DFT results

zirconium molybdenum oxide (ZrMo2O8) (C2/m), ε_[001] = -1.6%, uniaxial / r2SCAN+D3(BJ) / lattice constant a 9.779 Å / lattice constant b 6.035 Å / lattice constant c 5.359 Å / density 4.328 g/cm³ / mean distance to the nearest neighbour 1.790 Å / shortest distance from O to its first shell of neighbours 1.717 Å [experiment: unstrained ZrMo2O8 (monoclinic, C2/c): density 4.771 g/cm³ (powder, X-ray density, X-ray diffraction)]
platinum selenide (Pt2Se3) (R-3m) / r2SCAN+D3(BJ) / lattice constant a 3.739 Å / lattice constant c 49.89 Å / density 10.35 g/cm³ / mean distance to the nearest neighbour 2.483 Å / shortest distance from Se to its first shell of neighbours 2.437 Å / longest distance from Se to its first shell of neighbours 2.519 Å